Calculations on Na2Sr2Pd in I4/mmm with r2SCAN yield a calculated band gap of 0.00 eV.
Calculations on GeSiHI in P3m1 with HSE06 yield a calculated band gap of 1.59 eV.
With HSE06, we obtain for GaAsO4 in C2221 a calculated band gap of 5.44 eV.
With HSE06, we obtain for Au2BiP2 in C2/m a calculated band gap of 0.12 eV.